orthorhombic CrNi2B4 (Immm) by DFT-r2SCAN → average Bader charge of Cr 1.15 e, average Bader charge of Ni 0.26 e, average Bader charge of B -0.42 e
C4H6N2OS (P212121) by r2SCAN+rVV10 → average Bader charge of C 0.38 e, average Bader charge of H 0.18 e, average Bader charge of O -1.34 e, average Bader charge of N -1.32 e, average Bader charge of S 1.39 e
tetragonal La4Ga2O (I4/mmm) by DFT-r2SCAN → average Bader charge of La 1.30 e, average Bader charge of Ga -1.88 e, average Bader charge of O -1.44 e
hexagonal V2WB6 (P6/mmm) by DFT-r2SCAN → average Bader charge of V 1.30 e, average Bader charge of W 1.16 e, average Bader charge of B -0.63 e